First-principles data

O$_{8}$Ti$_{3}$V (No. 8)
functional: r2SCAN meta-GGA
mean interatomic distance between titanium and its 5 nearest neighbouring atoms: 1.931 Å

Hf$_{2}$O$_{8}$TiV (No. 8)
functional: r2SCAN meta-GGA
mean interatomic distance between titanium and its 5 nearest neighbouring atoms: 1.970 Å
mean interatomic distance between hafnium and its 5 nearest neighbouring atoms: 2.034 Å

O$_{8}$Ti$_{2}$VW (No. 8)
functional: DFT (PBEsol)
mean interatomic distance between titanium and its 5 nearest neighbouring atoms: 1.946 Å
mean interatomic distance between tungsten and its 5 nearest neighbouring atoms: 1.902 Å

CaHfO$_{6}$PbTi (No. 6)
functional: DFT (PBEsol)
mean interatomic distance between titanium and its 5 nearest neighbouring atoms: 1.930 Å
mean interatomic distance between hafnium and its 5 nearest neighbouring atoms: 2.024 Å